{"formula": "benzotriazole adsorbed on hydroxylated monoclinic ZrO2(-111), with 4.5 bridging OH per nm²", "case": "coverage 0.75 per nm², reacted: split into C6H4N3 (on Zr) and H (on O), 1 N-H bond opened", "xc": "ωB97M-V//r²SCAN+rVV10", "remark": "not checked against measurements; other products may be lower", "E_ads for reactive adsorption from the gas phase (negative if exothermic) [eV]": -2.13}
{"formula": "the reaction NH3* + F* → NH2* + HF* on W(110)", "xc": "optB88-vdW//rev-vdW-DF2", "remark": "the same calculation in rev-vdW-DF2 missed its lab check; a lower minimum lies just before the saddle", "ETS − EIS, with the reactants adsorbed separately as the initial state [eV]": 1.09}